Simulation summary

Na5Dy4Si4O16F (I-4) | DFT-HSE06 | ion-clamped dielectric constant 2.88 | index of refraction 1.70 | birefringence Δn 0.012 | normal-incidence reflectance below the band gap 0.067 | α_e 33.0 Å³ per formula unit
BaNb(PO4)2 (C2/m, monoclinic) | DFT-HSE06 | ion-clamped dielectric constant 2.95 | index of refraction 1.72 | birefringence Δn 0.049 | normal-incidence reflectance below the band gap 0.070 | α_e 16.5 Å³ per formula unit
BaSrZnWO6 (F-43m, cubic) | DFT-r2SCAN (remark: has imaginary modes) | ion-clamped dielectric constant 4.47 | index of refraction 2.11 | birefringence Δn 0.000 | normal-incidence reflectance below the band gap 0.128 | α_e 16.6 Å³ per formula unit | max. polar LO freq. 734 1/cm
C5H4MnN2O5 (P21, monoclinic) | r2SCAN+rVV10 and HSE06 | ion-clamped dielectric constant 2.80 | vibrational part of the static dielectric constant 2.05 | index of refraction 1.67 | birefringence Δn 0.282 | normal-incidence reflectance below the band gap 0.063 | α_e 15.4 Å³ per formula unit
MgScO(BO3) (Pmc21, orthorhombic) | DFT-r2SCAN | ion-clamped dielectric constant 3.30 | vibrational part of the static dielectric constant 8.53 | index of refraction 1.82 | birefringence Δn 0.066 | normal-incidence reflectance below the band gap 0.084 | α_e 7.42 Å³ per formula unit
Ba2AlH7 (C2/c, monoclinic) | DFT-HSE06 | ion-clamped dielectric constant 3.92 | index of refraction 1.98 | birefringence Δn 0.047 | normal-incidence reflectance below the band gap 0.108 | α_e 16.6 Å³ per formula unit
VRhSn (F-43m, cubic) | DFT-r2SCAN | ion-clamped dielectric constant 29.8 | vibrational part of the static dielectric constant 14.6 | index of refraction 5.46 | birefringence Δn 0.000 | normal-incidence reflectance below the band gap 0.477 | α_e 11.8 Å³ per formula unit
Ba3SmRu2O9 (P63/mmc, hexagonal) | r2SCAN and PBEsol+U (remark: has imaginary modes) | ion-clamped dielectric constant 7.23 | vibrational part of the static dielectric constant 19.9 | index of refraction 2.69 | birefringence Δn 0.745 | normal-incidence reflectance below the band gap 0.210 | α_e 36.2 Å³ per formula unit
SnTaV3O12 (R3c) | DFT-r2SCAN | ion-clamped dielectric constant 3.74 | vibrational part of the static dielectric constant 11.7 | index of refraction 1.93 | birefringence Δn 0.055 | normal-incidence reflectance below the band gap 0.101 | α_e 32.8 Å³ per formula unit
spinel ZnFe2O4 (Fd-3m, cubic) | r2SCAN+U and HSE06 | ion-clamped dielectric constant 4.76 | vibrational part of the static dielectric constant 10.4 | index of refraction 2.18 | birefringence Δn 0.000 | normal-incidence reflectance below the band gap 0.138 | α_e 10.0 Å³ per formula unit [experiment: refractive index 2.36 (franklinite, at 589 nm)]
ZnRuO4 (P2/c) | DFT-HSE06 | ion-clamped dielectric constant 8.89 | index of refraction 2.98 | birefringence Δn 0.529 | normal-incidence reflectance below the band gap 0.248 | α_e 11.0 Å³ per formula unit
Bi2SeS2 (Immm, orthorhombic) | r2SCAN and r2SCAN+rVV10 (remark: has imaginary modes) | ion-clamped dielectric constant 14.7 | index of refraction 3.83 | birefringence Δn 0.538 | normal-incidence reflectance below the band gap 0.344 | α_e 28.8 Å³ per formula unit | max. polar LO freq. 263 1/cm
C4H10CdCl4F6N2 (C2/c, monoclinic) | r2SCAN and r2SCAN+rVV10 | ion-clamped dielectric constant 2.49 | index of refraction 1.58 | birefringence Δn 0.060 | normal-incidence reflectance below the band gap 0.050 | α_e 25.6 Å³ per formula unit | max. polar LO freq. 3217 1/cm
PtSiSb (Pbca, orthorhombic) | DFT-r2SCAN | ion-clamped dielectric constant 26.2 | vibrational part of the static dielectric constant 7.35 | index of refraction 5.11 | birefringence Δn 0.439 | normal-incidence reflectance below the band gap 0.453 | α_e 12.5 Å³ per formula unit
CuMnO3 (P-1, triclinic) | DFT-HSE06 | ion-clamped dielectric constant 6.66 | index of refraction 2.58 | birefringence Δn 0.184 | normal-incidence reflectance below the band gap 0.195 | α_e 7.56 Å³ per formula unit
K7TaAs4 (Pmn21, orthorhombic) | DFT-HSE06 | ion-clamped dielectric constant 5.17 | index of refraction 2.27 | birefringence Δn 0.033 | normal-incidence reflectance below the band gap 0.151 | α_e 52.6 Å³ per formula unit
SmN (Fm-3m) | DFT-r2SCAN (remark: has imaginary modes) | ion-clamped dielectric constant 15.6 | index of refraction 3.95 | birefringence Δn 0.000 | normal-incidence reflectance below the band gap 0.355 | α_e 6.39 Å³ per formula unit | max. polar LO freq. 441 1/cm
BiInTeO6 (P-31c, trigonal) | DFT-r2SCAN | ion-clamped dielectric constant 4.75 | vibrational part of the static dielectric constant 20.2 | index of refraction 2.18 | birefringence Δn 0.042 | normal-incidence reflectance below the band gap 0.138 | α_e 16.5 Å³ per formula unit
2H-CuFeO2 | DFT-HSE06 | ion-clamped dielectric constant 6.19 | index of refraction 2.49 | birefringence Δn 0.203 | normal-incidence reflectance below the band gap 0.182 | α_e 6.91 Å³ per formula unit
CsLiSO4 (Pnma, orthorhombic) | DFT-r2SCAN (remark: has imaginary modes) | ion-clamped dielectric constant 2.34 | index of refraction 1.53 | birefringence Δn 0.005 | normal-incidence reflectance below the band gap 0.044 | α_e 8.31 Å³ per formula unit | max. polar LO freq. 1224 1/cm
rock-salt SrSe (Fm-3m, cubic) | DFT-HSE06 | ion-clamped dielectric constant 4.67 | index of refraction 2.16 | birefringence Δn 0.000 | normal-incidence reflectance below the band gap 0.135 | α_e 7.99 Å³ per formula unit [experiment: electronic permittivity 4.33 (rock salt (B1)), refractive index 2.22 (at 589 nm)]
MgZnW2N4 (P-3m1) | DFT-r2SCAN | ion-clamped dielectric constant 10.8 | vibrational part of the static dielectric constant 10.8 | index of refraction 3.29 | birefringence Δn 0.917 | normal-incidence reflectance below the band gap 0.285 | α_e 14.3 Å³ per formula unit
La2NiGeO6 (P21/c, monoclinic) | DFT-HSE06 | ion-clamped dielectric constant 4.45 | index of refraction 2.11 | birefringence Δn 0.031 | normal-incidence reflectance below the band gap 0.127 | α_e 15.1 Å³ per formula unit
Ca3CrN3 (Cmcm, orthorhombic) | r2SCAN and HSE06 | ion-clamped dielectric constant 6.52 | vibrational part of the static dielectric constant 12.6 | index of refraction 2.55 | birefringence Δn 0.320 | normal-incidence reflectance below the band gap 0.191 | α_e 16.7 Å³ per formula unit